Calculated properties

gaseous MoSCl4, name: tetrachlorosulfidomolybdenum / ωB97X-D3(BJ) / Mo-S distance 2.029 Å / Mo-Cl distance (center to ligand) 2.270 Å / smallest Cl-Mo-Cl angle 86 degrees / largest Cl-Mo-Cl angle 151 degrees / smallest Cl-Mo-S angle 104 degrees / largest Cl-Mo-S angle 105 degrees